Simulation summary

AlWB4 [No. 191] by HSE06 => D(E) averaged from about 0.2 eV below to about 0.2 eV above E_F 0.250 states/eV per atom, VRH shear modulus G 119.8 GPa, isotropic Young's modulus in the Voigt–Reuss–Hill (VRH) scheme 310.3 GPa, single-crystal elastic constant C11 586.4 GPa, single-crystal elastic constant C12 205.4 GPa, single-crystal elastic constant C13 74.50 GPa
Sn2Ca4Te7Se [No. 6] by PBEsol => formation enthalpy -0.96 eV atom⁻¹
Y2KF7 [No. 65] by mBEEF => formation enthalpy -4.19 eV atom⁻¹
SiGe2 [No. 20] by PBEsol => highest Γ-point phonon frequency of the simulation cell 401.4 1/cm, enthalpy of mixing ΔH_mix with respect to pure P43212 germanium and P43212 silicon 22.32 meV/atom
LiRuF6 [P312], +1% biaxial strain in the (11-20) plane by r²SCAN+D3(BJ) => calculated VBM–CBM gap 1.85 eV
V2RuTa2N5 [No. 156] by PBEsol => lowest Γ-point phonon frequency excluding acoustic modes (imaginary reported as negative) -174.7 1/cm
AgPt2Hf [No. 123] by PET-OMat-S (machine-learned potential) => K_0 173 GPa
WNi2 [Immm], +1% biaxial strain in the (001) plane by r2SCAN => D(E) averaged from about 0.2 eV below to about 0.2 eV above E_F 0.570 states/eV per atom, average band velocity magnitude at E_F 4.406 10⁵ m/s, energy relative to the unstrained structure 3.940 meV/atom, average in-plane normal stress (+ tensile, − compressive) 5.104 GPa
AuK3SeS [No. 161] by LDA => volume 30.7 Å^3/atom
TaSr2NO3 [No. 63], -3.6% (010) biaxial strain by MACE-MPA-0 (machine-learned potential) => energy relative to the unstrained structure 29.43 meV/atom, average in-plane normal stress (+ tensile, − compressive) -9.152 GPa
BiNb2Na3O9 [No. 164] by LAK => CBM effective mass 0.34 m_0
Hg4MgSeTe4 [No. 160] by PET-OMAD-S (machine-learned potential) (remark: without LO-TO splitting) => top zone-centre optical mode 285 1/cm
RbNaBe2P2 [P4mm] by PBEsol (remark: doubtful) => relative permittivity ε_r (electronic contribution, averaged over directions) 7.809, static refractive index n(0) averaged over directions 2.794
CsO [Cmce], +0.75% uniaxial strain along [010] by PBEsol => energy relative to the unstrained structure 0.137 meV/atom, σ (uniaxial, tension positive) 0.230 GPa
CuCd [No. 187] by PBEsol => K_0 105 GPa
Pd3Nb2 [No. 71], uniaxial strain ε = +1.5% along [010] by PBEsol (remark: without LO-TO splitting) => top zone-centre optical mode 209 1/cm